Simulation summary

Task: estimate the r²SCAN result for TiP-type ZrP.
Answer: G-modulus 86 GPa and Young's modulus 215 GPa

Task: estimate the HSE06 result for Cd2B2O5 in P-1.
Answer: calculated minimum direct band gap 4.38 eV

Task: estimate the r²SCAN result for Ti3Mo in Immm.
Answer: volume 17 Å3/atom

Task: estimate the r2SCAN+U result for TlBa2UO6 in Fm-3m.
Answer: maximum on-site magnetic moment 0.88 μB, net magnetization 0.00 T and magnetic energy difference ΔE = E_other − E_FM (lowest-energy other order) -2.6 meV per magnetic atom

Q: What does a test of r2SCAN+U's magnetic order (no splitting calculated) give for MgTi2O4 in I4_1/a?
A: The average altermagnetic splitting ⟨ΔE⟩ from HSE06 is 0.000 eV.

Q: What does r²SCAN give for SrMnSi in P4/nmm?
A: The E_form is -0.5 eV atom⁻¹.

Q: What does HSEsol give for CuAlSiSe4 in P222?
A: The net magnetization is 0.0 μB per atom.

Task: estimate the r2SCAN+rVV10 result for Sr2MnO3F in P4/nmm.
Answer: net magnetization 0.0 μB per atom

Q: What does r²SCAN give for Na2Fe5O8 in P2/m (remark: the magnetic order is undecided)?
A: The net magnetization is 0.0 μB per atom.

Q: What does r²SCAN give for BaTiFeAs2 in Cmme?
A: The maximum on-site magnetic moment is 3.01 μB, the net magnetization is 0.21 T, the magnitude of the spin polarisation of the Fermi-level density of states is 94 % and the magnetic energy difference ΔE = E_other − E_FM (lowest-energy other order) is 27.1 meV per magnetic atom.

Q: What does r2SCAN+U give for BaDyFe4O7 in C2?
A: The theoretical density is 5.90 g/cm³ and the decomposition energy (negative if stable) is 48 meV per atom.

Q: What does r²SCAN give for Ni3CuN in Pm-3m?
A: The E_form is 0.0 eV atom⁻¹.

Task: estimate the r²SCAN result for FeCuAl2 in Fm-3m.
Answer: maximum on-site magnetic moment 1.85 μB, net magnetization 0.00 T, magnitude of the spin polarisation of the Fermi-level density of states 0.0 % and magnetic energy difference ΔE = E_other − E_FM (lowest-energy other order) -48 meV per magnetic atom

Task: estimate the r2SCANh result for NaSr3TaO6 in R-3c.
Answer: calculated energy gap 5.3 eV

Q: What does PBE with independent particles and HSE06's gap give for DyLuS3 in R3 (gap: HSE06, wavelength: 589, thickness: 500)?
A: The ion-clamped dielectric constant within the independent-particle approximation (IPA) is 5.80.

In the lab, ZrCl3 (hexagonal) shows a density of 3 g/cm³.
Q: What does r2SCAN+rVV10 give for ZrCl3 in Cmcm?
A: The theoretical density is 3.43 g/cm³, the decomposition energy (negative if stable) is 48 meV per atom and the cohesive energy (E_coh) is 4.55 eV atom⁻¹.